When LiB6C (Amm2) is calculated with r²SCAN+rVV10, the ΔH_f is -0.27 eV per atom.

We ran r²SCAN+rVV10 on Cu2MgSiTe3S (Cm) and found that its net magnetic moment μ is 0.00 Bohr magnetons per atom.

When the CaW3O9 (10-1) surface (P21/m) is calculated with r2SCAN, the work function φ is 3.26 eV.

When the BaCuN (11-1) surface (C2/c) is calculated with r2SCAN, the work function φ is 1.81 eV.